DFT results

When SrBiO2Cl [#63] is calculated with r²SCAN+rVV10 (remark: with a line 83% as strong at 183 cm⁻¹), the wavenumber of the most intense Raman band in the region above 50 cm⁻¹ is 555 cm^-1.
When polonium(IV) oxide [#225] is calculated with r2SCAN, the wavenumber of the most intense Raman band in the region above 50 cm⁻¹ is 465 cm^-1, the dS/dΩ of the strongest Raman line with ω > 50 cm⁻¹ is 34.2 10⁻⁹ per cm and steradian, the differential Raman cross-section per unit volume summed over all non-LO lines above 50 cm⁻¹ is 34.2 10⁻⁹ per cm and steradian, the strongest-peak-to-total Raman area ratio A_peak/A_total is 100 % and the frequency of the highest optical mode at q = 0 neglecting LO–TO splitting is 465 cm^-1.
When InAsS [#62] is calculated with LDA (remark: with a line 87% as strong at 201 cm⁻¹), the wavenumber of the most intense Raman band in the region above 50 cm⁻¹ is 58 cm^-1.
When orthorhombic zinc silicon nitride [#33] is calculated with r2SCAN, the wavenumber of the most intense Raman band in the region above 50 cm⁻¹ is 648 cm^-1, the dS/dΩ of the strongest Raman line with ω > 50 cm⁻¹ is 8.1 10⁻⁹ per cm and steradian, the differential Raman cross-section per unit volume summed over all non-LO lines above 50 cm⁻¹ is 43.7 10⁻⁹ per cm and steradian, the strongest-peak-to-total Raman area ratio A_peak/A_total is 19 % and the frequency of the highest optical mode at q = 0 neglecting LO–TO splitting is 946 cm^-1.